First-principles data

We ran r²SCAN+U on monoclinic Ag₃NiO₈Pd₃ (C2/m, No. 12) and found that its local magnetic moment on Ni is 1.67 Bohr magnetons.

We ran r²SCAN+U on monoclinic BaF₆W (C2/m, No. 12) and found that its local magnetic moment on W is 0.91 Bohr magnetons.

We ran r²SCAN+U on rhombohedral AgF₃Ni (R3̄, No. 148) and found that its local magnetic moment on Ni is 1.74 Bohr magnetons and its local magnetic moment on F is 0.06 Bohr magnetons.

We ran r²SCAN+rVV10 on CuN4H12I4 (C2/m) and found that its local magnetic moment on Cu is 0.65 Bohr magnetons and its local magnetic moment on N is 0.03 Bohr magnetons.

We ran r²SCAN+rVV10 on monoclinic HfK₂PuSe₄ (P2/m, No. 10) and found that its local magnetic moment on Pu is 5.05 Bohr magnetons and its local magnetic moment on Hf is 0.16 Bohr magnetons.

When monoclinic Mn₂Te₄Ti (C2/m, No. 12) is calculated with r2SCAN, the local magnetic moment on Mn is 4.29 Bohr magnetons and the local magnetic moment on Ti is 1.00 Bohr magnetons.

We ran r²SCAN+rVV10 on Cu2AlBr6 (Ibam) and found that its local magnetic moment on Cu is 0.32 Bohr magnetons.

When cubic Ba₄Nb₃O₁₂V (Im3̄m, No. 229) is calculated with r²SCAN+U, the local magnetic moment on Nb is -0.08 Bohr magnetons and the local magnetic moment on V is 1.95 Bohr magnetons.

We ran r2SCAN on LaEuCuS3 (Pnma) and found that its local magnetic moment on Eu is 6.81 Bohr magnetons.

When In2GaNpCl6 (R3) is calculated with r²SCAN+rVV10, the local magnetic moment on Np is 3.67 Bohr magnetons.

When monoclinic Br₆Cs₂GaNp (C2/m, No. 12) is calculated with r²SCAN+U, the local magnetic moment on Np is 3.77 Bohr magnetons.

We ran r2SCAN on trigonal As₂EuO₆ (P3̄1m, No. 162) and found that its local magnetic moment on Eu is 6.67 Bohr magnetons.

When tetragonal La₂NNiPt (P4/mmm, No. 123) is calculated with r2SCAN, the local magnetic moment on Ni is 0.36 Bohr magnetons and the local magnetic moment on N is 0.12 Bohr magnetons.

When monoclinic EuO₆SbSr₂ (P2₁/c, No. 14) is calculated with r2SCAN, the local magnetic moment on Eu is 5.91 Bohr magnetons.

When tetragonal F₆Fr₃Mn (I4/mmm, No. 139) is calculated with r²SCAN+U, the local magnetic moment on Mn is 3.31 Bohr magnetons.

We ran r²SCAN+rVV10 on triclinic CoOs(NH₃)₆(SCN)₆ (P1̄, No. 2) and found that its local magnetic moment on Os is 0.53 Bohr magnetons.

When monoclinic CuSc₂Si (P2₁/m, No. 11) is calculated with r2SCAN, the local magnetic moment on Cu is 0.03 Bohr magnetons.

When C6H18O6OsP3S6 (C2/c) is calculated with r²SCAN+rVV10, the local magnetic moment on Os is 0.59 Bohr magnetons.

When tetragonal MgNbO₆Pt (P4₂nm, No. 102) is calculated with r2SCAN, the local magnetic moment on Pt is 0.28 Bohr magnetons.

We ran r²SCAN+rVV10 on monoclinic PaS₆Sc₂Tl₃ (C2/m, No. 12) and found that its local magnetic moment on Sc is 0.03 Bohr magnetons and its local magnetic moment on Pa is 0.86 Bohr magnetons.

When monoclinic Ag₂Ba₈Ge (Cm, No. 8) is calculated with r2SCAN, the local magnetic moment on Ge is 0.03 Bohr magnetons.

When cubic Cu₃O₁₂Ti₄Y (Im3̄, No. 204) is calculated with r²SCAN+U, the local magnetic moment on Cu is 0.50 Bohr magnetons and the local magnetic moment on O is 0.05 Bohr magnetons.

We ran r2SCAN on orthorhombic Fe₂Ni₃Pd₃ (Pmmm, No. 47) and found that its local magnetic moment on Fe is 3.39 Bohr magnetons.

When hexagonal CeMgPt (P6̄2m, No. 189) is calculated with r2SCAN, the local magnetic moment on Ce is 1.00 Bohr magnetons.